AgV3O8 (No. 12) | DFT-r2SCAN | mean Bader basin volume (Ag): 19.6 Å³ | mean Bader basin volume (V): 7.3 Å³ | mean Bader basin volume (O): 15.3 Å³
Cu8Zn2Ga (Immm) | DFT-r2SCAN | mean Bader basin volume (Cu): 12.5 Å³ | mean Bader basin volume (Zn): 13.7 Å³ | mean Bader basin volume (Ga): 12.4 Å³
CeYS3 (No. 62) | DFT-r2SCAN | mean Bader basin volume (Ce): 19.5 Å³ | mean Bader basin volume (Y): 14.5 Å³ | mean Bader basin volume (S): 27.0 Å³
Cs2Np3O8(SeO3)2 (P-1) | r²SCAN+U | mean Bader basin volume (Cs): 37.8 Å³ | mean Bader basin volume (Np): 14.3 Å³ | mean Bader basin volume (Se): 18.0 Å³ | mean Bader basin volume (O): 16.3 Å³
MgRh4Zn2Sn (R-3m) | DFT-r2SCAN | mean Bader basin volume (Mg): 5.0 Å³ | mean Bader basin volume (Rh): 18.3 Å³ | mean Bader basin volume (Zn): 11.5 Å³ | mean Bader basin volume (Sn): 14.3 Å³
MnPaSeS2 (No. 11) | DFT-r2SCAN | mean Bader basin volume (Mn): 12.0 Å³ | mean Bader basin volume (Pa): 19.8 Å³ | mean Bader basin volume (Se): 29.2 Å³ | mean Bader basin volume (S): 24.6 Å³
TiTa2Mn3 (No. 123) | DFT-r2SCAN | mean Bader basin volume (Ti): 9.9 Å³ | mean Bader basin volume (Ta): 14.6 Å³ | mean Bader basin volume (Mn): 14.6 Å³
Fe(SeO4)F (No. 15) | r²SCAN+U | mean Bader basin volume (Fe): 7.4 Å³ | mean Bader basin volume (Se): 8.0 Å³ | mean Bader basin volume (O): 15.1 Å³ | mean Bader basin volume (F): 14.2 Å³
Ti4GeN2 (No. 63) | DFT-r2SCAN | mean Bader basin volume (Ti): 10.0 Å³ | mean Bader basin volume (Ge): 22.4 Å³ | mean Bader basin volume (N): 11.9 Å³
Nb6WGa (No. 200) | DFT-r2SCAN | mean Bader basin volume (Nb): 16.5 Å³ | mean Bader basin volume (W): 21.8 Å³ | mean Bader basin volume (Ga): 18.6 Å³
layered perovskite distrontium ruthenate | DFT-r2SCAN | mean Bader basin volume (Sr): 16.3 Å³ | mean Bader basin volume (Ru): 10.2 Å³ | mean Bader basin volume (O): 13.3 Å³
Li2MnSbSe4 (No. 10) | DFT-r2SCAN | mean Bader basin volume (Li): 4.0 Å³ | mean Bader basin volume (Mn): 12.2 Å³ | mean Bader basin volume (Sb): 19.9 Å³ | mean Bader basin volume (Se): 32.2 Å³
Sc2Au4Al3 (Cmce) | DFT-r2SCAN | mean Bader basin volume (Sc): 11.8 Å³ | mean Bader basin volume (Au): 28.6 Å³ | mean Bader basin volume (Al): 7.6 Å³
La2Rh4BiAs3 (No. 115) | DFT-r2SCAN | mean Bader basin volume (La): 21.2 Å³ | mean Bader basin volume (Rh): 19.3 Å³ | mean Bader basin volume (Bi): 21.8 Å³ | mean Bader basin volume (As): 18.7 Å³
C12H10CdN2O8 (No. 13) | r²SCAN+rVV10 | mean Bader basin volume (N): 8.9 Å³ | mean Bader basin volume (H): 3.9 Å³ | mean Bader basin volume (Cd): 16.5 Å³ | mean Bader basin volume (C): 8.6 Å³ | mean Bader basin volume (O): 17.0 Å³
Li3Nb4VO12 (P1) | r²SCAN+U | mean Bader basin volume (Li): 3.1 Å³ | mean Bader basin volume (Nb): 9.3 Å³ | mean Bader basin volume (V): 9.3 Å³ | mean Bader basin volume (O): 13.2 Å³
KMgZnBr5 (No. 15) | r²SCAN+rVV10 | mean Bader basin volume (K): 22.1 Å³ | mean Bader basin volume (Mg): 6.0 Å³ | mean Bader basin volume (Zn): 13.7 Å³ | mean Bader basin volume (Br): 38.9 Å³
Na5CeO4 (No. 12) | r²SCAN+U | mean Bader basin volume (Na): 15.0 Å³ | mean Bader basin volume (Ce): 16.2 Å³ | mean Bader basin volume (O): 19.8 Å³
Li2NbO3 (No. 12) | DFT-r2SCAN | mean Bader basin volume (Li): 3.0 Å³ | mean Bader basin volume (Nb): 10.0 Å³ | mean Bader basin volume (O): 13.8 Å³
V(PO4)(OH) (P-1) | r²SCAN+U | mean Bader basin volume (V): 6.7 Å³ | mean Bader basin volume (H): 1.9 Å³ | mean Bader basin volume (P): 2.7 Å³ | mean Bader basin volume (O): 14.6 Å³
Sc2TeSe (No. 187) | DFT-r2SCAN | mean Bader basin volume (Sc): 12.2 Å³ | mean Bader basin volume (Te): 36.8 Å³ | mean Bader basin volume (Se): 31.2 Å³
LaY2Mg9 (No. 166) | DFT-r2SCAN | mean Bader basin volume (La): 30.9 Å³ | mean Bader basin volume (Y): 23.7 Å³ | mean Bader basin volume (Mg): 24.6 Å³
BiGaCr2S6 (P21/m) | DFT-r2SCAN | mean Bader basin volume (Bi): 21.9 Å³ | mean Bader basin volume (Ga): 12.5 Å³ | mean Bader basin volume (Cr): 9.9 Å³ | mean Bader basin volume (S): 25.1 Å³
MnSO3·3H2O (P212121) | r²SCAN+U+rVV10 | mean Bader basin volume (Mn): 10.2 Å³ | mean Bader basin volume (H): 1.6 Å³ | mean Bader basin volume (S): 11.1 Å³ | mean Bader basin volume (O): 15.8 Å³